Calculated properties

Pd2NiTe6 [P-31m], (10-10) surface, 11.9 Å film / r²SCAN+rVV10 / surface energy per unit area: 0.80 J m⁻²
CoRuMgSi [F-43m], Si_Mg (q = 0), 32 atoms per supercell, pure elements as reference / r²SCAN+rVV10 / formation enthalpy: -2.04 eV